First-principles data

Task: estimate the derived from HSE06, and from the study of self-trapping (r²SCAN, with the carrier's self-interaction removed), with any spin-orbit correction result for Ag2 Cu1 O4 P1 in P1, no. 1.
Answer: calculated energy gap, corrected for any spin-orbit coupling, minus the depth of the self-trapped hole (STH) state measured from the VBM 0.42 eV